Simulation summary

At the PBEsol level, the (10-10) surface of URhIn in P-62m (6.2 Å film) shows a surface formation energy of 1.59 J m-2. At the r2SCAN+rVV10 level, the point defect v_Te^0 (site 2 of 4) in TaMo3S4Te4 in Pm (cell size N_atoms = 24) shows an electronic density of states near the Fermi level (within about 0.4 eV) of 0.204 states/eV per atom. At the HLE17 level, Hf2ZrTiSe8 in C2/m shows a computed largest energy gap near the Fermi level of 0.410 eV and a computed energy of the lowest unoccupied state relative to the highest occupied state of 0.410 eV. At the PBEsol level, MoSn5(100) surface in I4/mcm (3.6 Å thick film) shows a surface formation energy of 0.94 J m-2. At the r2SCAN+D3(BJ)-ATM level, a neutral Pd-on-Y antisite in Y2TiPd9 in P4/mmm (24-atom cell, from the pure elements) shows an E_f of 3.57 eV. According to r2SCAN+rVV10+SOC, the point defect Pb_Si in YCuSi in P4/nmm (1 out of 8) has a substitutional energy of 0.80 eV. According to HSE06, HfMo2Ga2(101) surface in P4/mbm (10.6 Å thick film) has an electronic density of states near the Fermi level (within about 0.2 eV) of 0.354 states/eV per atom. At the r2SCAN level, ZnInAl10 in C2/m shows a theoretical density of 3.745 g/cm³, a nearest-neighbor distance averaged over all atoms of 2.799 Å, an a of 8.096 Å, a b lattice parameter of 8.260 Å, a lattice parameter c of 6.304 Å and a β (conventional cell) of 108.8 °. At the rVV10 level, a nanosheet of Zr2TiSe3Te3 in Cm (1 layer thick) shows a WF of 5.11 eV. According to LDA, YSc3Zn8 in P3m1 has an electronic density of states near the Fermi level (within about 0.4 eV) of 0.852 states/eV per atom. At the HSE06 level, KNa2P in Fm-3m shows a computed direct gap Eg,dir of 1.716 eV. At the HSE06 level, the point defect In_Ge (site 3 of 3) in ordered Ge0.625Si0.375 in P-4m2 (1 out of 20) shows a computed energy of the lowest unoccupied state relative to the highest occupied state of 0.000 eV. At the LDA level, the point defect v_C^0 in MgY3C in Pm-3m (40-atom simulation cell, with respect to the elemental phases) shows an E_f of 0.87 eV. According to BLYP, the point defect F_O (site 2 of 4) in WTi2IrO8 in Cmm2 (12.5% F-doped) has an electronic density of states near the Fermi level (within about 0.4 eV) of 0.448 states/eV per atom. According to r2SCAN, the point defect v_Mg^0 (site 1 of 2) in MgZnSiO4 in C2/m (28-atom simulation cell, with respect to the elemental phases) has an E_f of 8.87 eV. At the HLE16 level, the point defect Bi_Te in ZnInAsTe in R3m (1 out of 7) (remark: doubtful) shows a M_tot per cell of 1 Bohr magnetons. According to r2SCAN, Sr3Ca4 in I4/mmm has a formation energy from the elements of 0.02 eV atom⁻¹. According to HSE06, Pb3SnO6(11-20) surface in R-3 (8.9 Å thick film) (remark: doubtful: the cells may differ in a second way, such as a distortion that only some of them made, so their differences needn't come from the stated change) has a surface formation energy of 0.70 J m-2. At the LDA level, a neutral Ti-on-Mn antisite in TiMnO4 in Cccm (36-atom cell) shows a computed largest energy gap near the Fermi level of 0.850 eV and a computed energy of the lowest unoccupied state relative to the highest occupied state of 0.850 eV. At the r2SCAN level, the point defect As_Se (site 1 of 4) in Pb7S3Se4 in Cm (1 out of 12) shows an a of 7.448 Å, a b lattice parameter of 4.271 Å, a lattice parameter c of 24.82 Å, an average nearest-neighbor distance at the 6-coordinate dopant site of 2.969 Å and a lattice volume change on a per-atom basis of -0.618 %. According to r2SCAN, the point defect In_Si in HP3-silicon disulfide (1 out of 16) has an a of 5.557 Å, a lattice parameter c of 8.811 Å, an average nearest-neighbor distance at the 4-coordinate dopant site of 2.453 Å and a lattice volume change on a per-atom basis of 1.422 %. At the r2SCAN level, the point defect Zn_Rh^0 in MgY3Ir2RhZn2 in Amm2 (cell size N_atoms = 36) shows an electronic density of states near the Fermi level (within about 0.4 eV) of 0.518 states/eV per atom. According to vdW-DF3-opt2, RuIn3(100) surface in P4_2/mnm (14.0 Å thick film) (remark: doubtful: it includes the strain energy of another functional's geometry) has a surface formation energy of 1.50 J m-2. According to MS-B86bl, the (001) surface of FePt2 in I4/mmm (11.3 Å film) has a WF of 5.07 eV.